formula	symmetry	case	method	remark	result
MgZnO2	Pmc21	In on Zn's site, an ordered alloy, with the pure elements as reservoirs	r²SCAN with HSE06 band edges	not checked against measurements	formation energy with Fermi level in mid gap -0.37 eV; most stable charge with Fermi level in mid gap 1 e
BiSbTe3	P2/m	interstitial Pd, an ordered alloy, with the pure elements as reservoirs	HSE	an unsure finite-size correction; a lower state may be missing; a hybrid suits this metal reservoir poorly; not checked against measurements	formation energy with Fermi level in mid gap -0.19 eV; most stable charge with Fermi level in mid gap 0.00 e; formation energy with Fermi level at valence band top (charge 0) -0.19 eV
zinc blende ZnS	-	$\mathrm{Ti_{Zn}}$, each chemical potential set to the energy per atom of the pure element	rev-vdW-DF2 with HSE06 band edges	not checked against measurements	formation energy with Fermi level in mid gap 0.02 eV; most stable charge with Fermi level in mid gap 1 e
cubic lanthanum oxide	-	$\mathrm{S_{O}}$, each chemical potential set to the energy per atom of the pure element	HSE	not checked against measurements	formation energy with Fermi level in mid gap 2.85 eV; most stable charge with Fermi level in mid gap 0.00 e; formation energy with Fermi level at valence band top (charge +2) -0.72 eV; formation energy with Fermi level at valence band top (charge 0) 2.85 eV; formation energy with Fermi level at valence band top (charge -1) 7.39 eV
GaAlSb2	P-4m2	Mg on Al's site, an ordered alloy, with the pure elements as reservoirs	rev-vdW-DF2 with HSE06 band edges	not checked against measurements	formation energy with Fermi level in mid gap 0.18 eV; most stable charge with Fermi level in mid gap -1 e
monoclinic arsenic triselenide	-	$\mathrm{Co_{As}}$, at the 4e position coordinated by 3 Se atoms, mean bond length 2.42 Å, using elemental reservoirs	r²SCAN+rVV10 with HSE06 band edges	not checked against measurements	formation energy with Fermi level in mid gap 0.63 eV; most stable charge with Fermi level in mid gap -1 e
galena (lead sulfide)	-	$\mathrm{Zr_{Pb}}$, each chemical potential set to the energy per atom of the pure element	rev-vdW-DF2 with HSE06 band edges	not checked against measurements	formation energy with Fermi level in mid gap -2.75 eV; most stable charge with Fermi level in mid gap 2 e
zinc blende cadmium telluride	F$\bar{4}$3m, No. 216	$\mathrm{Gd_{Cd}}$, each chemical potential set to the energy per atom of the pure element	r²SCAN+rVV10 with HSE06 band edges	the guest's 4f shell is frozen; not checked against measurements	formation energy with Fermi level in mid gap -1.83 eV; most stable charge with Fermi level in mid gap 1 e
MgZn$_{7}$Se$_{8}$	F$\bar{4}$3m, No. 216	$\mathrm{Cu_{Zn}}$, chemically ordered alloy, 4b position with a first shell of 4 Se at a mean radius of 2.47 Å, each μ fixed at its elemental-phase value	rev-vdW-DF2 with HSE06 band edges	not checked against measurements	formation energy with Fermi level in mid gap 1.44 eV; most stable charge with Fermi level in mid gap -1 e
InAlP2	P-4m2	interstitial B, with the pure elements as reservoirs	HSE	a lower state may be missing; not checked against measurements	formation energy with Fermi level in mid gap 3.68 eV; most stable charge with Fermi level in mid gap 1 e; formation energy with Fermi level at valence band top (charge +3) 1.66 eV; formation energy with Fermi level at valence band top (charge +1) 2.55 eV; formation energy with Fermi level at valence band top (charge 0) 4.04 eV; formation energy with Fermi level at valence band top (charge -1) 5.70 eV
rock salt lead selenide	-	$\mathrm{K_{Pb}}$, each chemical potential set to the energy per atom of the pure element	HSE	not checked against measurements	formation energy with Fermi level in mid gap -1.16 eV; most stable charge with Fermi level in mid gap -1 e; formation energy with Fermi level at valence band top (charge -1) -0.80 eV
GaAl$_{7}$N$_{8}$	Cm, No. 8	$\mathrm{Pb_{Al}}$, alloy with ordered site occupancy, 2a crystallographic site with 4 adjacent nitrogen atoms, 1.90 Å away on average, μ$_{i}$ set to the energy per atom of each pure element	r²SCAN with HSE06 band edges	not checked against measurements	formation energy with Fermi level in mid gap 6.41 eV; most stable charge with Fermi level in mid gap 1 e
wurtzite indium nitride	P6$_{3}$mc, No. 186	$\mathrm{Pb_{In}}$, each chemical potential set to the energy per atom of the pure element	rev-vdW-DF2 with HSE06 band edges	an unsure finite-size correction; not checked against measurements	formation energy with Fermi level in mid gap 0.61 eV; most stable charge with Fermi level in mid gap 1 e
MgZnSe$_{2}$	P$\bar{4}$m2, No. 115	$\mathrm{Er_{Mg}}$, ordered alloy, elemental reference states for all atomic chemical potentials	HSE	the guest's 4f shell is frozen; not checked against measurements	formation energy with Fermi level in mid gap -0.89 eV; most stable charge with Fermi level in mid gap 1 e; formation energy with Fermi level at valence band top (charge +1) -2.36 eV
rutile GeO2	P42/mnm	Nb on Ge's site, with the pure elements as reservoirs	rev-vdW-DF2 with HSE06 band edges	not checked against measurements	formation energy with Fermi level in mid gap -2.99 eV; most stable charge with Fermi level in mid gap 1 e
YAG (YAG)	-	$\mathrm{Au_{Al}}$, substitutional on Wyckoff site 24d with 4 oxygen atoms around it at a mean 1.77 Å, each species in equilibrium with its pure element	rev-vdW-DF2 with HSE06 band edges	not checked against measurements	formation energy with Fermi level in mid gap 9.93 eV; most stable charge with Fermi level in mid gap -1 e